First-principles data

compound & space group & case & theory & remark & result \\
\hline
MgO & Fm-3m & Cu migration by the interstitial mechanism, path: the lowest for long-range travel, charge +1 & r2SCAN meta-GGA & not checked against measurements & migration barrier at a hydrostatic volume change of -1.5% 0.214 eV; migration barrier at a hydrostatic volume change of +1.5% 0.177 eV; migration barrier at -2% biaxial strain in the (001) plane in the most favourable orientation 0.158 eV; migration barrier at -1% strain under uniaxial stress along [110] in the most favourable orientation 0.164 eV \\
diamond cubic Si & - & Nᵢ diffusion, path: the lowest for long-range travel, charge -1 & r2SCAN meta-GGA & a rival form or path lies close; this method missed its lab check & migration barrier at a hydrostatic volume change of -1.5% 0.369 eV; migration barrier at a hydrostatic volume change of +1.5% 0.519 eV; migration barrier at +2% biaxial strain in the (001) plane in the most favourable orientation 0.329 eV; migration barrier at -1% strain under uniaxial stress along [110] in the most favourable orientation 0.298 eV; migration barrier at +1% strain under uniaxial stress along [110] in the most favourable orientation 0.477 eV \\
bcc Nb & - & vacancy-assisted diffusion of substitutional W on Nb sites, path: the lowest for long-range travel & DFT (PBEsol) & this method makes the host too soft in shear; a rival form or path lies close; an unconfirmed saddle; this method missed its lab check & migration barrier at a hydrostatic volume change of -1.5% 1.294 eV; migration barrier at a hydrostatic volume change of +1.5% 1.300 eV; migration barrier at -2% biaxial strain in the (110) plane in the most favourable orientation 1.200 eV; migration barrier at +2% biaxial strain in the (110) plane in the most favourable orientation 1.221 eV; migration barrier at -1% strain under uniaxial stress along [100] in the most favourable orientation 1.284 eV; migration barrier at +1% strain under uniaxial stress along [100] in the most favourable orientation 1.286 eV \\
bixbyite In2O3 & Ia-3 & Fe migration by the interstitial mechanism, path: the lowest for long-range travel, charge +3 & r2SCAN meta-GGA & a rival form or path lies close; the supercell may bias an open shell's anisotropy; not checked against measurements & migration barrier at a hydrostatic volume change of -1.5% 1.141 eV; migration barrier at a hydrostatic volume change of +1.5% 0.946 eV; migration barrier at -1% strain under uniaxial stress along [110] in the most favourable orientation 1.017 eV; migration barrier at +1% strain under uniaxial stress along [110] in the most favourable orientation 0.984 eV \\
beta-Si₃N₄ & P6₃/m & Hfᵢ diffusion, path: the lowest for long-range travel along one line, charge +2 & r2SCAN meta-GGA & the supercell may bias an open shell's anisotropy; not checked against measurements & migration barrier at a hydrostatic volume change of -1.5% 0.638 eV; migration barrier at a hydrostatic volume change of +1.5% 0.659 eV; migration barrier at -2% biaxial strain in the (001) plane 0.772 eV; migration barrier at +2% biaxial strain in the (001) plane 0.519 eV; migration barrier at -1% strain under uniaxial stress along [100] in the most favourable orientation 0.615 eV; migration barrier at +1% strain under uniaxial stress along [100] in the most favourable orientation 0.569 eV \\
monoclinic Ga₂O₃ & - & Mgᵢ diffusion, path: the lowest for long-range travel along one line, charge +2 & r2SCAN meta-GGA & a rival form or path lies close; not checked against measurements & migration barrier at a hydrostatic volume change of -1.5% 0.547 eV; migration barrier at a hydrostatic volume change of +1.5% 0.627 eV; migration barrier at -2% biaxial strain in the (001) plane 0.626 eV; migration barrier at +2% biaxial strain in the (001) plane 0.588 eV; migration barrier at -1% strain under uniaxial stress along [100] 0.597 eV; migration barrier at +1% strain under uniaxial stress along [100] 0.586 eV \\
rock-salt TiN & Fm-3m & Au migration by the vacancy mechanism, path: the lowest for long-range travel, on Ti's site, paired with a vacancy of Ti & DFT (PBEsol) & not checked against measurements & migration barrier at a hydrostatic volume change of -1.5% 4.242 eV; migration barrier at a hydrostatic volume change of +1.5% 3.974 eV; migration barrier at -2% biaxial strain in the (001) plane in the most favourable orientation 4.257 eV; migration barrier at +2% biaxial strain in the (001) plane in the most favourable orientation 3.680 eV; migration barrier at -1% strain under uniaxial stress along [100] in the most favourable orientation 4.131 eV; migration barrier at +1% strain under uniaxial stress along [100] in the most favourable orientation 4.026 eV \\
sinoite (Si₂N₂O) & - & Mnᵢ diffusion, path: the lowest for long-range travel along one line, charge +2 & r2SCAN meta-GGA & the supercell may bias an open shell's anisotropy; not checked against measurements & migration barrier at a hydrostatic volume change of -1.5% 0.808 eV; migration barrier at a hydrostatic volume change of +1.5% 0.587 eV; migration barrier at -2% biaxial strain in the (001) plane 0.934 eV; migration barrier at +2% biaxial strain in the (001) plane 0.493 eV; migration barrier at -1% strain under uniaxial stress along [100] 0.677 eV; migration barrier at +1% strain under uniaxial stress along [100] 0.719 eV \\
Al & Fm-3m & V migration by the vacancy mechanism, path: the lowest for long-range travel, on Al's site, paired with a vacancy of Al & DFT (PBEsol) & this method missed its lab check & migration barrier at a hydrostatic volume change of -1.5% 1.926 eV; migration barrier at a hydrostatic volume change of +1.5% 1.844 eV; migration barrier at -2% biaxial strain in the (111) plane in the most favourable orientation 1.897 eV; migration barrier at +2% biaxial strain in the (111) plane in the most favourable orientation 1.786 eV; migration barrier at -1% strain under uniaxial stress along [100] in the most favourable orientation 1.870 eV; migration barrier at +1% strain under uniaxial stress along [100] in the most favourable orientation 1.815 eV \\
fcc Ir & Fm-3m & Ta migration by the vacancy mechanism, path: the lowest for long-range travel, on Ir's site, paired with a vacancy of Ir & DFT (PBEsol) & a rival form or path lies close; this method missed its lab check & migration barrier at a hydrostatic volume change of -1.5% 2.834 eV; migration barrier at a hydrostatic volume change of +1.5% 2.603 eV; migration barrier at -2% biaxial strain in the (111) plane in the most favourable orientation 2.817 eV; migration barrier at +2% biaxial strain in the (111) plane in the most favourable orientation 2.400 eV; migration barrier at -1% strain under uniaxial stress along [100] in the most favourable orientation 2.642 eV; migration barrier at +1% strain under uniaxial stress along [100] in the most favourable orientation 2.532 eV \\
wurtzite ZnO & P63mc & Mn migration by the interstitial mechanism, path: the lowest for long-range travel, charge +2 & r2SCAN meta-GGA & a rival form or path lies close; the supercell may bias an open shell's anisotropy; not checked against measurements & migration barrier at a hydrostatic volume change of -1.5% 0.593 eV; migration barrier at a hydrostatic volume change of +1.5% 0.550 eV; migration barrier at -2% biaxial strain in the (001) plane 0.587 eV; migration barrier at +2% biaxial strain in the (001) plane 0.539 eV; migration barrier at -1% strain under uniaxial stress along [100] in the most favourable orientation 0.564 eV; migration barrier at +1% strain under uniaxial stress along [100] in the most favourable orientation 0.540 eV \\
A-type La₂O₃ & - & Hfᵢ diffusion, path: the lowest for long-range travel within one plane, charge +4 & r2SCAN meta-GGA & not checked against measurements & migration barrier at a hydrostatic volume change of -1.5% 1.594 eV; migration barrier at a hydrostatic volume change of +1.5% 1.459 eV; migration barrier at -1% strain under uniaxial stress along [100] in the most favourable orientation 1.484 eV; migration barrier at +1% strain under uniaxial stress along [100] in the most favourable orientation 1.457 eV \\
m-ZrO₂ & - & Mgᵢ diffusion, path: the lowest for long-range travel, charge +2 & r2SCAN meta-GGA & a rival form or path lies close; not checked against measurements & migration barrier at a hydrostatic volume change of -1.5% 2.685 eV; migration barrier at a hydrostatic volume change of +1.5% 2.425 eV; migration barrier at -1% strain under uniaxial stress along [100] 2.591 eV; migration barrier at +1% strain under uniaxial stress along [100] 2.518 eV \\
theta-TaN & - & vacancy-assisted diffusion of substitutional Zn on Ta sites, path: the lowest for long-range travel within one plane & DFT (PBEsol) & a rival form or path lies close; a doubtful electronic state; not checked against measurements & migration barrier at a hydrostatic volume change of -1.5% 3.150 eV; migration barrier at a hydrostatic volume change of +1.5% 2.950 eV; migration barrier at -2% biaxial strain in the (001) plane 3.324 eV; migration barrier at +2% biaxial strain in the (001) plane 2.655 eV; migration barrier at -1% strain under uniaxial stress along [100] in the most favourable orientation 3.042 eV; migration barrier at +1% strain under uniaxial stress along [100] in the most favourable orientation 2.961 eV \\
3C-SiC & F-43m & Mg migration by the interstitial mechanism, path: the lowest for long-range travel, charge +2 & r2SCAN meta-GGA & not checked against measurements & migration barrier at a hydrostatic volume change of -1.5% 2.628 eV; migration barrier at a hydrostatic volume change of +1.5% 2.560 eV; migration barrier at -2% biaxial strain in the (001) plane in the most favourable orientation 2.639 eV; migration barrier at +2% biaxial strain in the (001) plane in the most favourable orientation 2.517 eV; migration barrier at -1% strain under uniaxial stress along [110] in the most favourable orientation 2.543 eV; migration barrier at +1% strain under uniaxial stress along [110] in the most favourable orientation 2.514 eV \\
Mo & Im-3m & Re migration by the vacancy mechanism, path: the lowest for long-range travel, on Mo's site, paired with a vacancy of Mo & DFT (PBEsol) & a rival form or path lies close; this method missed its lab check & migration barrier at a hydrostatic volume change of -1.5% 1.534 eV; migration barrier at a hydrostatic volume change of +1.5% 1.540 eV; migration barrier at -2% biaxial strain in the (110) plane in the most favourable orientation 1.455 eV; migration barrier at +2% biaxial strain in the (110) plane in the most favourable orientation 1.457 eV; migration barrier at -1% strain under uniaxial stress along [100] in the most favourable orientation 1.535 eV; migration barrier at +1% strain under uniaxial stress along [100] in the most favourable orientation 1.541 eV \\
cubic C & Fd3̄m & Agᵢ diffusion, path: the lowest for long-range travel, charge +1 & r2SCAN meta-GGA & a rival form or path lies close; this method missed its lab check & migration barrier at a hydrostatic volume change of -1.5% 4.257 eV; migration barrier at a hydrostatic volume change of +1.5% 4.251 eV; migration barrier at -2% biaxial strain in the (001) plane in the most favourable orientation 4.498 eV; migration barrier at +2% biaxial strain in the (001) plane in the most favourable orientation 4.766 eV; migration barrier at -1% strain under uniaxial stress along [110] in the most favourable orientation 4.067 eV; migration barrier at +1% strain under uniaxial stress along [110] in the most favourable orientation 4.240 eV \\
polar orthorhombic HfO₂ & Pca2₁ & Feᵢ diffusion, path: the lowest for long-range travel along one line, charge +3 & r2SCAN meta-GGA & a change of spin could lower the barrier; a rival form or path lies close; the supercell may bias an open shell's anisotropy; not checked against measurements & migration barrier at a hydrostatic volume change of -1.5% 3.059 eV; migration barrier at a hydrostatic volume change of +1.5% 3.173 eV; migration barrier at -2% biaxial strain in the (001) plane 2.948 eV; migration barrier at +2% biaxial strain in the (001) plane 3.298 eV; migration barrier at -1% strain under uniaxial stress along [100] 3.051 eV; migration barrier at +1% strain under uniaxial stress along [100] 3.190 eV \\
wurtzite GaN & - & Crᵢ diffusion, path: the lowest for long-range travel within one plane, charge +3 & r2SCAN meta-GGA & the supercell may bias an open shell's anisotropy; a doubtful electronic state; not checked against measurements & migration barrier at a hydrostatic volume change of -1.5% 2.339 eV; migration barrier at a hydrostatic volume change of +1.5% 2.117 eV; migration barrier at -2% biaxial strain in the (001) plane 2.299 eV; migration barrier at +2% biaxial strain in the (001) plane 2.107 eV; migration barrier at -1% strain under uniaxial stress along [100] in the most favourable orientation 2.203 eV; migration barrier at +1% strain under uniaxial stress along [100] in the most favourable orientation 2.174 eV \\
face-centered cubic Rh & - & vacancy-assisted diffusion of substitutional Mn on Rh sites, path: the lowest for long-range travel & DFT (PBEsol) & a rival form or path lies close; this method missed its lab check & migration barrier at a hydrostatic volume change of -1.5% 1.842 eV; migration barrier at a hydrostatic volume change of +1.5% 1.738 eV; migration barrier at +2% biaxial strain in the (111) plane in the most favourable orientation 1.632 eV; migration barrier at -1% strain under uniaxial stress along [100] in the most favourable orientation 1.756 eV; migration barrier at +1% strain under uniaxial stress along [100] in the most favourable orientation 1.682 eV \\
α-Co & - & vacancy-assisted diffusion of substitutional Mo on Co sites, path: the lowest for long-range travel & RPBE & a rival form or path lies close; this method missed its lab check & migration barrier at a hydrostatic volume change of -1.5% 0.943 eV; migration barrier at a hydrostatic volume change of +1.5% 0.853 eV; migration barrier at -2% biaxial strain in the (001) plane 0.950 eV; migration barrier at +2% biaxial strain in the (001) plane 0.825 eV; migration barrier at -1% strain under uniaxial stress along [100] in the most favourable orientation 0.864 eV; migration barrier at +1% strain under uniaxial stress along [100] in the most favourable orientation 0.861 eV \\
face-centered cubic Au & - & Fᵢ diffusion, path: the lowest for long-range travel & DFT (PBEsol) & this method missed its lab check & migration barrier at a hydrostatic volume change of -1.5% 0.361 eV; migration barrier at a hydrostatic volume change of +1.5% 0.379 eV; migration barrier at +2% biaxial strain in the (111) plane in the most favourable orientation 0.336 eV; migration barrier at -1% strain under uniaxial stress along [100] in the most favourable orientation 0.368 eV; migration barrier at +1% strain under uniaxial stress along [100] in the most favourable orientation 0.369 eV \\
monoclinic ordered Hf₀.₅Zr₀.₅O₂ & Pc & Asᵢ diffusion, an ordered alloy, path: the lowest for long-range travel along one line, charge -1 & r2SCAN meta-GGA & a rival form or path lies close; not checked against measurements & migration barrier at a hydrostatic volume change of -1.5% 0.576 eV; migration barrier at a hydrostatic volume change of +1.5% 0.695 eV; migration barrier at -1% strain under uniaxial stress along [100] 0.643 eV; migration barrier at +1% strain under uniaxial stress along [100] 0.635 eV \\
alpha-quartz GeO₂ & P3₁21 & vacancy-assisted diffusion of substitutional F on O sites, path: the lowest for long-range travel, charge +1 & r2SCAN meta-GGA & a rival form or path lies close; not checked against measurements & migration barrier at a hydrostatic volume change of -1.5% 3.364 eV; migration barrier at a hydrostatic volume change of +1.5% 3.421 eV; migration barrier at -2% biaxial strain in the (001) plane 3.361 eV; migration barrier at +2% biaxial strain in the (001) plane 3.417 eV; migration barrier at -1% strain under uniaxial stress along [100] in the most favourable orientation 3.377 eV; migration barrier at +1% strain under uniaxial stress along [100] in the most favourable orientation 3.387 eV \\